According to r2SCAN+rVV10, Bi2CTi2 (P-3m1) has a magnetic moment of 0.00 Bohr magnetons per atom. According to r2SCAN+rVV10, ClGaS2Zn (P-3m1) has a magnetic moment of 0.00 Bohr magnetons per atom. According to DFT (PBEsol), SV4W5 (Cmcm) has a magnetic moment of 0.00 Bohr magnetons per atom. At the r2SCAN meta-GGA level, LaNi2Rh3 (P6/mmm) shows a magnetic moment of 0.00 Bohr magnetons per atom. At the r2SCAN+rVV10 level, Ge3Se4Br4 (P-42m) shows a magnetic moment of 0.00 Bohr magnetons per atom. At the r2SCAN+rVV10 level, Br12IrSc7 (R-3) shows a magnetic moment of 0.00 Bohr magnetons per atom. According to HSE06 hybrid DFT, Ca5HfMgO8 (Immm) has a magnetic moment of 0.00 Bohr magnetons per atom. According to r2SCAN+rVV10, Sc3GaO6 (P21/m) has a magnetic moment of 0.00 Bohr magnetons per atom. At the r2SCAN+rVV10 level, AsSeTa4 (P4mm) shows a magnetic moment of 0.00 Bohr magnetons per atom. At the r2SCAN meta-GGA level, In2Pd11Ti7 (P4/mmm) shows a magnetic moment of 0.00 Bohr magnetons per atom. According to r2SCAN meta-GGA, CoNi2Re (Cmcm) has a magnetic moment of 0.00 Bohr magnetons per atom. According to r2SCAN meta-GGA, AlGa2Ru2 (I4/mmm) has a magnetic moment of 0.00 Bohr magnetons per atom.